Simulation summary

r2SCAN meta-GGA gives MgIr3(SO4)6 (space group R3) a Mg-site V$_{zz}$ of -0.55 ×10²¹ V/m², an asymmetry parameter of the electric field gradient at Mg of 0.00, a Mg quadrupolar coupling constant C$_{Q}$ (absolute value) of 2.66 MHz and a highest nuclear quadrupole resonance frequency of magnesium of 0.799 MHz. r2SCAN+rVV10 predicts that AlI$_{2}$Cl (space group Cm, no. 8) has a theoretical direct band gap with SOC of 2.86 eV. r2SCAN meta-GGA predicts that Nb13Rh3 (space group Amm2) has a 4d-projected local density of states at the Fermi level per eV per niobium atom of 0.67 and a 4d-projected local density of states at the Fermi level per eV per rhodium atom of 0.57. r2SCAN meta-GGA gives TlSc3N2 (space group #194) a wavelength of the dip in reflectivity of 410 nm and a minimum reflectance of the dip of 26 %. r2SCAN meta-GGA gives Cu$_{6}$ScY$_{5}$ (space group Immm, no. 71) a spectral width of the hyperbolic regime of 0.00 eV and a mean ε2 over 800–2500 nm (interband only, no Drude term) of 31. r2SCAN meta-GGA gives Ir$_{2}$Fe (space group P$\bar{3}$m1, no. 164) a size of the spin moment per iron atom with spin-orbit interaction included of 3.06 μB and a size of the spin moment per iridium atom with spin-orbit interaction included of 0.21 μB. r2SCAN meta-GGA gives PuPt (space group Cmcm) a 44 component of the elastic stiffness tensor in Voigt notation of 38.0 GPa, a 55 component of the elastic stiffness tensor in Voigt notation of 41.4 GPa and a 66 component of the elastic stiffness tensor in Voigt notation of 21.2 GPa. r2SCAN meta-GGA gives TiNb2Ge (space group Cmcm) a spectral width of the hyperbolic regime of 0.00 eV and a mean ε2 over 800–2500 nm (interband only, no Drude term) of 52. r2SCAN meta-GGA predicts that NbMgYBaO$_{6}$ (space group P1, no. 1) has a volume per atom of 13 Å³ per atom. r2SCAN+rVV10 predicts that HgLiFrPo$_{2}$ (space group Cmme, no. 67) has a Fr-site V$_{zz}$ of 9.10 ×10²¹ V/m², an asymmetry parameter of the electric field gradient at Fr of 0.21, a Li-site V$_{zz}$ of 0.038 ×10²¹ V/m², an asymmetry parameter of the electric field gradient at Li of 0.52, a Li quadrupolar coupling constant C$_{Q}$ (absolute value) of 0.036 MHz and a highest nuclear quadrupole resonance frequency of lithium of 0.019 MHz. r2SCAN meta-GGA predicts that Rh$_{6}$CaGe$_{3}$Si (space group P$\bar{6}$m2, no. 187) has a density of states at the Fermi energy of 0.40 per eV per atom. r2SCAN meta-GGA predicts that MnLaGe$_{2}$ (space group Cmcm, no. 63) has a density of states at the Fermi energy of 0.37 per eV per atom. r2SCAN meta-GGA gives La5PdAg2 (space group Pbam) a lightness in the CIE L*a*b* color space of 82, a color coordinate a* of 0.00, a color parameter b* of 12 and a chroma in the CIE L*a*b* colour space of 12. r2SCAN meta-GGA gives Al$_{4}$GaCo$_{2}$Zr (space group I4/mmm, no. 139) a volume-normalised absorption cross-section of a small spherical particle in water over 400–700 nm of 12 μm²/μm³ and a volume-normalised absorption cross-section of a small spherical particle in water over 700–1350 nm of 5.0 μm²/μm³. r2SCAN+rVV10 gives C$_{16}$H$_{11}$NOS$_{2}$ (space group P$\bar{1}$, no. 2) an effective mass of electrons along the crystallographic a axis of 4.5 m_e. r2SCAN+rVV10 predicts that Rb2Sc2USe6 (space group C2/m) has a ΔH$_{f}$ of -1.8 eV atom⁻¹.